First-principles data

formula, space group, system, functional, net spin moment [Bohr magnetons per atom]
MnFe4, R-3m, "(0001) surface, 12.1 Å film", WC, 1.97